Calculated properties

## RuCo2Ni in Cm, applied [100]–[010] shear of +2.25%
DFT-PBEsol results
remark: doubtful
net magnetic moment μ: 0.73 μB/atom

## FeCo6Ge in P-6m2
DFT-PBEsol results
V/N: 10.7 Å³/atom

## BClBrI in P21/m, +1% biaxial strain in the (010) plane, other dimensions held
GW (G₀W₀@HSE06) results
calculated band-gap energy: 6.66 eV

## InTlCl6 in R-3
SevenNet-0 (machine-learned potential) results
remark: without LO-TO splitting
maximum zone-center phonon frequency (no LO-TO splitting): 287 cm⁻¹

## LaSn2TaO6 in Fm-3m
DFT (LDA) results
V/N: 15.3 Å³/atom

## pyrite-type SiN2, uniaxially strained by -2.4% along [001]
DFT-PBEsol results
remark: doubtful
hole effective mass (harmonic mean over directions): 0.714 mₑ

## Zr5IrIn4 in P4/mmm
DFT-r2SCAN results
volumetric mass density: 8.733 g cm⁻³
mean distance to the closest neighbouring atom: 3.031 Å
unit cell dimension a: 3.110 Å
c-axis lattice parameter: 21.78 Å
average Zr-site bond length (first coordination sphere): 3.082 Å

## Sc4Ga3Ge in Pmm2
MACE-MPA-0 (machine-learned potential) results
lowest zone-centre optic mode frequency (negative when imaginary): 62.86 cm⁻¹

## PtLi8 in I4/mmm, -3.6% (001) biaxial strain
PET-OMAD-S (machine-learned potential) results
V/N: 16.0 Å³/atom

## Mg6Rh2Pt in P-3m1
PET-OMAD-S (machine-learned potential) results
bulk modulus B: 79 GPa

## BePb3S4 in P-43m, same cell size and shape as BeCd3S4
TPSS results
calculated band-gap energy: 0.00 eV

## HfTiGe2O8 in C2/m, on the lattice of HfSnGe2O8
DFT-r2SCAN results
calculated band-gap energy: 1.78 eV

## PtCu5 in C2/m
optPBE-vdW results
D(E) averaged from about 0.2 eV below to about 0.2 eV above E_F: 0.327 states/eV per atom

## LiB3S5 in P1
DFT-PBEsol results
V/N: 17.6 Å³/atom

## Ge6SSe2Te3 in C2/m
DFT-PBEsol results
V/N: 23.1 Å³/atom

## y-YPS, applied [001]–[010] shear of +6.75%
DFT-r2SCAN results
E_strained − E_unstrained: 15.03 meV atom⁻¹
shear component of the stress tensor: 5.493 GPa